Task: estimate the RPBE result for O at the coincidence interface of Rh(111) with O-terminated α-quartz SiO2(0001) (solute coverage 1 atom per 0.81 nm², 13:4 coincidence cell, 13.9° rotation, SiO2 strained -1.5% and -1.5%) (remark: the same calculation in r2SCAN missed its lab check; an idealized interface, with no sites tried inside the SiO2; the fracture surfaces are metastable; the bare oxygen-rich face may have a lower form).
Answer: effect of solute on work of separation, per solute atom, Rice-Wang (positive = cohesion-enhancing, negative = embrittling), Rh-side fracture surface carrying the solute -1.16 eV

Q: What does rev-vdW-DF2 give for H2O on Si-terminated NiSi2(111) (remark: this method missed its lab check)?
A: The chemisorption or physisorption energy (negative if bound) is -0.26 eV.

Task: estimate the DFT-r2SCAN result for an O atom (bonded to 4 Zn at 1.90 to 2.12 Å) in amorphous In-Zn oxide (In:Zn = 1:3) (defect-free, quenched sample 3) (remark: such values missed their lab check; a learned potential made the glass).
Answer: ¹⁷O quadrupolar coupling constant C_Q -2.16 MHz and quadrupolar asymmetry 0.83

Q: What does optB88-vdW//rev-vdW-DF2 give for the surface step NH3* + Cl* ⟶ NH2* + HCl* on NbSi2(10-12) terminated by Si (remark: not checked against measurements)?
A: The Δ_rE for separately adsorbed species is 0.80 eV.